Calculated properties

GaSb (F-43m) with Cd on 6.25% of the Ga sites (1.1×10²¹ cm⁻³) (periodic array of neutral dopants, at the undoped r2SCAN+rVV10 lattice, no spin-orbit coupling) was studied in DFT (r2SCAN) (remark: not checked against measurements), where its number of free holes per dopant equals 1.
Within LAK on r2SCAN geometries, InSb (F-43m) at a substitutional Mg doping level of 9.0×10²⁰ cm⁻³ (In-site dopant fraction x = 6.25%) (periodic array of neutral dopants, at the undoped r2SCAN+rVV10 lattice, no spin-orbit coupling) (remark: not checked against measurements) is found to have a number of free holes per dopant of 1.